According to PET-MAD-S 1.6+D3(BJ) (machine-learned potential), triclinic CsSnGaF6 in P1 (ε_[001] = -1.2%, uniaxial) (remark: doubtful: this method may have relaxed the cell to another structure than the given one) has a lowest optical-branch frequency at the BZ center (negative for an imaginary mode) of 36.31 1/cm.

At the r²SCAN level, HfScSi in Ima2 shows a heat of formation of -0.64 eV per atom.

At the GGA-PBEsol level, rhombohedral MgZrO3 in R-3 shows a heat of formation of -3.15 eV per atom.

According to HSE, tetragonal CuAgAl2Se4 in I-4 has a calculated VBM–CBM gap of 2.24 eV.

According to HSE, cubic Cs2HfBr6 in Fm-3m (with the lattice vectors of Cs2HfI6) has a mean nearest-neighbor separation of 2.975 Å and an average distance from the Br site to its first coordination shell of 2.617 Å.

According to r²SCAN+SOC, orthorhombic RbLi2F3 in Immm (remark: doubtful) has a directionally averaged hole effective mass (harmonic mean) of 2.310 m_e.

According to GGA-PBEsol, trigonal Ti2TaNbN4 in P3m1 has an elastic constant C33 of 377.8 GPa, an elastic constant C44 of 39.30 GPa, an isotropic Poisson ratio (VRH) of 0.392, an isotropic aggregate V_P of 6.471 km s⁻¹, a polycrystalline transverse sound velocity of 2.727 km s⁻¹ and a Debye temperature Θ_D from the average sound velocity of 397.1 K.

According to Tersoff (force field), Si3C in Imm2 (-4.5% biaxial strain in the (001) plane) has a lowest optical-branch frequency at the BZ center (negative for an imaginary mode) of 160.6 1/cm.